Crystal	Symmetry	Case	Method	Theoretical energy band gap [eV]	experiment
GaAl4PAs4	R3m	-	PBEsol	1.2	-
MgZnO2	P4/mmm	-1% uniaxial strain along [100]	HSE06	3.7	Mg0.5Zn0.5O (alloy): band gap 4.5 eV (film)
ordered HgS0.25Se0.75	Cm, #8	-	LDA	0.0	-
ordered Sn0.6Si0.4	Cm, #8	-	LAK	0.6	-